K2CaSnS4 (I-42m)
functional: r2SCAN+rVV10
minimum Sn–S interatomic distance: 2.42 Å
minimum Ca–S interatomic distance: 2.76 Å
minimum K–S interatomic distance: 3.19 Å

KBaLaBr6 (P-31c)
functional: r2SCAN+rVV10
minimum La–Br interatomic distance: 2.94 Å
minimum Ba–Br interatomic distance: 3.21 Å
minimum K–Br interatomic distance: 3.22 Å

SrMg3SnN4 (Cm, #8)
functional: r2SCAN meta-GGA
minimum Sn–N interatomic distance: 2.02 Å
minimum Mg–N interatomic distance: 2.03 Å
minimum Sr–N interatomic distance: 2.73 Å

Ce2Pd2Cd (P4/mbm, #127)
functional: r2SCAN meta-GGA
nearest-neighbour Pd–Pd distance: 2.85 Å
minimum Ce–Pd interatomic distance: 2.92 Å
minimum Pd–Cd interatomic distance: 3.07 Å

BaHfCl6 (C2/c, #15)
functional: r2SCAN+rVV10
minimum Hf–Cl interatomic distance: 2.43 Å
minimum Ba–Cl interatomic distance: 3.14 Å

Li2Sr6Cd (Fmmm, #69)
functional: r2SCAN meta-GGA
minimum Sr–Cd interatomic distance: 3.54 Å
minimum Li–Sr interatomic distance: 3.62 Å

ZrTiAsP (P-6m2, #187)
functional: r2SCAN meta-GGA
minimum Ti–P interatomic distance: 2.46 Å
minimum Zr–P interatomic distance: 2.59 Å
minimum Ti–As interatomic distance: 2.66 Å
minimum Zr–As interatomic distance: 2.76 Å

CsTm5Te8 (C2/m, #12)
functional: r2SCAN+rVV10
minimum Tm–Te interatomic distance: 2.95 Å
minimum Cs–Te interatomic distance: 4.02 Å